Calculated properties

r²SCAN predicts that YAg₃Al₂ (space group Cmcm) has a width of hyperbolic range of 0.00 eV and a mean interband ε2 from 800 to 2500 nm of 38.
r²SCAN gives Ca₆CoN₅ (space group P6₃/mcm) a mean electron mass of 26.00 m_e.